LAK run on LiFeI4 [P2/m, no. 10], spins ferromagnetic (remark: doubtful: it includes the strain energy of another functional's geometry) finished: formation energy = -0.8 eV per atom
HSE run on NaMoTl2F6 [Fm-3m, no. 225] finished: formation energy = -2.4 eV per atom